Calculated properties

Q: What does rigid-ion Morse (force field) give for SnZrO<sub>4</sub> (space group Cmmm, orthorhombic)?
A: The relative total energy (I-4m2 phase taken as zero) is -111.0 meV per atom.